Formula & Symmetry & System & Theory & Remark & Result \\
\hline
BiScRuO$_6$ & P-31c, no. 163 & (0001) face, a half-occupied layer of Bi termination above 3 O & r2SCAN & - & surface energy per unit area 0.51 J/m^2 \\
Mg$_3$Ta$_6$O$_{11}$ & P-3m1, no. 164 & - & r2SCAN & - & cohesive energy per atom with spin-orbit coupling (SOC) 6.75 eV per atom \\
α-hafnium nitride bromide & - & (001) face, Br termination above Hf, from the bulk band edges & HSE06 & - & ionisation energy 6.82 eV \\
K2NiF4-type Sr$_2$HfO$_4$ & - & V$_{\mathrm{Sr}}$ defect, under the most favorable growth conditions for the defect & r2SCAN with HSE06 band edges & further charges may be stable; The perfect crystal gains by a distortion that a defect or a carrier set off in another calculation, so it is probably unstable at 0 K, and these numbers are for the undistorted form & defect formation energy of the +2 charge state for E$_F$ at the valence band edge 2.51 eV; defect formation energy of the 0 charge state for E$_F$ at the valence band edge 3.05 eV; defect formation energy of the -1 charge state for E$_F$ at the valence band edge 4.04 eV; defect formation energy of the -2 charge state for E$_F$ at the valence band edge 5.18 eV \\
β1-Cu$_3$Al & Fm-3m, no. 225 & isolated Ti solute atom & r2SCAN & it replaces Cu & solution energy at the solubility limit 0.60 eV; solute-induced volume change 6.5 Å³ per solute atom \\
V$_2$Te$_2$O$_7$F$_2$ & P-1, no. 2 & - & r2SCAN+U+rVV10 & - & net magnetic moment μ 0.15 μB per atom \\
YHfRh$_2$ & P4/mmm, no. 123 & (110) face, YHfRh$_2$ termination above YHfRh$_2$ & r2SCAN & - & displacement of surface yttrium atoms away from the middle of the slab 0.34 angstrom; displacement of surface hafnium atoms away from the middle of the slab -0.06 angstrom; displacement of surface rhodium atoms away from the middle of the slab -0.19 angstrom \\
IrGe & Pnma, no. 62 & V$_{\mathrm{Ge}}^{×}$ defect, germanium-rich environment & r2SCAN & ends as Ir on Ge's site beside a vacancy of Ir & energy of formation 2.99 eV \\